Crystal  Symmetry  System  Functional  Remark  E_surf [J/m^2]
MgGa2  I4/mmm  (110) surface, 8.6 Å film  GAM  -  0.72
BaMn2PAs  I4mm  (100) surface, 7.6 Å film  r2SCAN  doubtful: it includes the strain energy of another functional's geometry  0.98